Task: estimate the revPBE result for KS₂Y (No. 166).
Answer: theoretical smallest direct gap 3.123 eV

Task: estimate the DFT-PBE result for CoPdPt (No. 107) (on the lattice of CoPdNi).
Answer: theoretical band gap 0.00 eV

Task: estimate the DFT-PBEsol result for Rb2SbBr6 (Fm-3m) (-2% biaxial strain in the (001) plane).
Answer: density of states within about 0.2 eV of the Fermi level 0.308 states/eV per atom, energy relative to the unstrained cell 2.033 meV/atom and mean in-plane stress, positive in tension -0.478 GPa

Q: What does DFT-r2SCAN give for Mo₂S₂SeTe (No. 156) (remark: doubtful: it includes the strain energy of another functional's geometry)?
A: The formation energy is -0.68 eV/atom.